wurtzite ZnO with Cd on 25% of the cation sites, (0001) film at -1% biaxial strain, one quasi-random Zn36Cd12O48 cell by LDA (remark: not checked against measurements) => lattice constant a 3.245 Å, lattice constant c 5.323 Å
silicon (111) surface, fully chlorine-terminated with one Cl per top Si atom, after adsorbing 10.4 Cl per nm², reaction HCl(g) → Cl(surface) + 1/2 H2(g), simulation cell with a 1.15 nm² cross-section parallel to the surface by r2SCAN+rVV10 (remark: this method missed its lab check on metals; a rebuilt layer, which a real surface needn't reach) => mean reaction energy (from zero up to this coverage) -0.53 eV